{"compound": "Pt1 Se1 Y2", "space_group": "Cmcm", "method": "r²SCAN", "average interband ε₂ between 800 and 2500 nm": 17}
{"compound": "Nb1 Rh4 Ti5", "space_group": "P4/mmm", "method": "r²SCAN", "average interband ε₂ between 800 and 2500 nm": 45}
{"compound": "BaZnGa2Sn", "space_group": "Imm2", "method": "r²SCAN", "average interband ε₂ between 800 and 2500 nm": 38}
{"compound": "Fe2 Ir1 Pd1", "space_group": "P4/mmm", "method": "r²SCAN", "average interband ε₂ between 800 and 2500 nm": 41}